{"compound": "GaN", "system": "Mn_Ga, charge 0, spin 2, about C3v symmetry, nucleus: Mn with 4 N at 1.91 to 2.01 Å, part of the defect and with the most spin", "method": "DD-PBE0 on HSE06 geometries", "Voronoi spin population of the atom [electrons]": 3.749}
{"compound": "Cu2O(100) with 5.6 bridging OH per nm² (a model of copper's native oxide)", "system": "H2O adsorbed on a full inhibitor layer of butylphosphonic acid (bound by BuPO3H2 + OH* → PC4H10O3* + H2O; 5.6 per nm²), 1.43 nm² cell, gas at 10 Pa", "method": "transition-state theory on optB88-vdW//r2SCAN+rVV10", "remark": "r2SCAN+rVV10 missed its lab check on layers' densities and losses", "log10 of the equilibrium fractional coverage of the molecular (non-dissociated) precursor state at 250 °C, ignoring its reactions": -8.3}